Relaxed structures from a DFT study of La on Al's site next to Zr on Al's site in Al2O3 (R-3c)

They can include metastable forms, forms that only their symmetry keeps from distorting, and reference structures, such as a clean host or a free molecule. Many lattices were held, and may come from another functional. Learned potentials proposed many of the starting structures, and made any amorphous part.

A supercell with the defect (74 Al, 1 La, 114 O and 1 Zr atoms, charge +2, net moment 1 μB), relaxed in HSE06:
190
Lattice="4.7596 10.9917 -4.3321 7.1393 -9.6178 -4.3321 -11.8989 -1.374 -4.3321" pbc="T T T"
Al 0.034 0.009 -11.101
Al 0.039 -2.792 -10.632
Al -2.365 1.436 -10.632
Al 2.403 1.376 -10.589
O -0.929 -4.138 -9.762
O -3.187 -2.996 -9.788
O 1.665 -2.869 -9.768
O -0.579 -1.263 -9.793
O 4.044 -1.253 -9.754
O 1.496 0.021 -9.754
O 6.24 0.005 -9.767
O -3.376 0.138 -9.79
O -0.715 1.264 -9.765
O -3.111 2.877 -9.762
O -0.934 4.117 -9.757
O -3.13 5.374 -9.75
O -3.115 -5.43 -9.742
O 4.049 1.267 -9.748
O 1.652 2.833 -9.738
Al -4.782 -5.512 -8.915
Al 0.016 -5.506 -8.916
Zr -2.389 -1.37 -8.93
Al 2.396 -1.38 -8.947
Al 7.134 -1.383 -8.923
Al -4.763 2.767 -8.912
Al -0.004 2.764 -8.913
Al 4.759 2.75 -8.896
Al -2.432 6.852 -8.907
Al 2.407 -4.132 -8.454
Al -4.757 -8.245 -8.426
Al -2.386 -4.24 -8.418
Al 4.766 0.013 -8.437
Al 9.515 -0.001 -8.413
Al -4.855 0.055 -8.404
Al 0.096 0.065 -8.429
Al -2.384 4.133 -8.434
Al 2.372 4.074 -8.415
Al -4.757 8.254 -8.419
O -3.835 -9.616 -7.593
O -6.413 -8.354 -7.597
O -1.661 -8.358 -7.569
O -4.043 -6.771 -7.579
O 0.721 -6.757 -7.568
O -6.237 -5.508 -7.607
O -1.453 -5.531 -7.556
O 3.308 -5.486 -7.58
O -4.057 -4.264 -7.605
O 0.764 -4.278 -7.607
O 5.491 -4.233 -7.586
O -1.57 -2.769 -7.589
O -6.445 -2.639 -7.597
O 3.121 -2.629 -7.607
O 7.859 -2.64 -7.607
O -3.97 -1.367 -7.567
O 0.96 -1.369 -7.623
O 5.677 -1.371 -7.598
O 10.432 -1.374 -7.571
O -6.447 -0.096 -7.56
O 3.126 -0.087 -7.59
O 7.873 -0.106 -7.567
O -1.563 0.005 -7.578
O -4.046 1.521 -7.605
O 0.764 1.511 -7.566
O 5.487 1.493 -7.589
O 10.247 1.478 -7.573
O -6.226 2.759 -7.575
O -1.442 2.774 -7.593
O 3.314 2.751 -7.567
O 8.061 2.752 -7.61
O -4.037 4.023 -7.603
O 0.731 4.003 -7.574
O 5.485 4.015 -7.573
O -6.412 5.605 -7.598
O -1.665 5.603 -7.576
O 3.103 5.598 -7.573
O -3.844 6.874 -7.589
O -6.407 8.128 -7.611
O -1.668 8.127 -7.573
O -4.025 9.733 -7.575
O 0.911 6.832 -7.529
Al -4.84 -2.805 -6.752
Al 0.1 -2.819 -6.838
Al 4.756 -2.757 -6.754
Al 9.505 -2.786 -6.762
Al 7.114 1.401 -6.759
Al -2.396 1.473 -6.762
Al -4.746 5.494 -6.756
Al -7.144 -6.861 -6.744
Al -2.402 -6.896 -6.724
Al 2.37 -6.841 -6.728
Al -7.15 1.401 -6.716
Al 2.408 1.401 -6.721
Al -0.022 5.469 -6.725
Al 4.752 5.477 -6.72
Al -2.381 9.618 -6.738
Al -4.783 -5.509 -6.262
Al 4.757 -5.5 -6.266
Al 7.079 -1.392 -6.298
Al 2.444 -1.302 -6.321
Al -9.532 2.728 -6.25
Al 0.017 2.745 -6.254
Al -4.763 2.766 -6.258
Al 4.756 2.765 -6.251
Al -2.375 6.875 -6.263
Al 2.366 -9.577 -6.241
Al -0.016 -5.521 -6.245
Al -7.149 -1.359 -6.247
Al 2.338 6.844 -6.228
Al 7.137 6.864 -6.23
La -2.3 -1.379 -5.637
O 1.585 -2.777 -5.539
O 4.029 -9.731 -5.434
O 6.395 -8.157 -5.438
O 1.639 -8.114 -5.399
O -0.93 -6.878 -5.396
O 3.83 -6.856 -5.415
O -3.128 -5.686 -5.409
O 1.641 -5.595 -5.406
O 6.402 -5.623 -5.42
O -5.611 -4.063 -5.442
O -0.717 -3.993 -5.39
O 4.018 -4.012 -5.425
O -3.509 -3.113 -5.395
O 6.194 -2.762 -5.434
O -8.071 -2.741 -5.413
O -0.117 -1.584 -5.357
O -10.235 -1.483 -5.391
O -5.488 -1.495 -5.405
O 4.041 -1.479 -5.434
O -7.875 0.119 -5.398
O 1.73 0.148 -5.406
O 6.41 0.123 -5.426
O -3.328 0.469 -5.402
O -0.915 1.342 -5.407
O -10.453 1.36 -5.412
O -5.738 1.422 -5.402
O 3.864 1.393 -5.403
O -7.894 2.647 -5.402
O 1.661 2.64 -5.398
O 6.376 2.66 -5.408
O -3.084 2.761 -5.444
O -5.485 4.242 -5.428
O -0.714 4.228 -5.41
O 4.02 4.246 -5.412
O -3.299 5.52 -5.42
O 1.453 5.483 -5.395
O 6.198 5.501 -5.416
O -0.736 6.751 -5.415
O 4.015 6.782 -5.446
O 6.414 8.348 -5.415
O 1.65 8.362 -5.427
O 3.824 9.618 -5.428
Al 4.749 -8.236 -4.591
Al -9.519 0.001 -4.563
Al 4.758 -0.007 -4.574
Al 2.376 4.126 -4.56
Al -2.363 4.174 -4.58
Al 4.763 8.245 -4.584
Al -2.403 -4.269 -4.541
Al 2.429 -4.183 -4.523
Al -4.871 0.058 -4.543
Al 0.152 0.089 -4.5
Al 2.37 -6.882 -4.09
Al -4.819 -2.829 -4.081
Al 4.749 -2.752 -4.108
Al -7.175 1.399 -4.079
Al 2.442 1.402 -4.076
Al -2.428 1.463 -4.086
Al 0.005 5.488 -4.091
Al 4.755 5.488 -4.087
Al 0.015 -2.798 -3.944
O -3.985 -1.277 -3.356
O -1.481 -0.056 -3.378
O 3.099 -2.87 -3.26
O -1.69 -2.807 -3.336
O 3.105 5.381 -3.259
O 3.102 -5.397 -3.244
O 0.939 -4.14 -3.242
O 0.757 -1.268 -3.17
O -6.226 0.012 -3.239
O 3.305 0.003 -3.241
O -4.054 1.287 -3.196
O 0.76 1.265 -3.224
O -1.644 2.867 -3.245
O 3.113 2.875 -3.233
O 0.921 4.116 -3.241
Al -2.401 -1.361 -2.368
Al 2.414 -1.377 -2.382
Al -0.001 2.753 -2.398
Al 0.037 -0.014 -1.878
